NH₃/graphene (one molecule, free-standing sheet, one C6 ring missing, 6 rim C replaced by O) was studied in HSE06-D3(BJ) on r2SCAN+rVV10 geometries (remark: r2SCAN+rVV10 missed its lab check on the few such cases measured; partly strain, at r2SCAN+rVV10's lattice constant), where its ΔE_TS for permeation (vs. free gas) equals 0.272 eV and its translocation barrier measured from the physisorption minimum equals 0.48 eV.